Q: What does transition-state theory on r²SCAN+rVV10 give for WF6 adsorbed on a full inhibitor layer of acetic acid (bound by AcOH + OH* → C2H3O2* + H2O; 3.4 per nm²) on amorphous SiO₂ surface with an OH density of 4.1 nm⁻² (supercell area of 1.45 nm²) (remark: not checked against measurements; one patch of a glass that a learned potential made; the slab has a lower form; with estimated vibrations)?
A: The log10 of the first-order rate constant for molecular desorption in s⁻¹ at 250 °C is 12.5.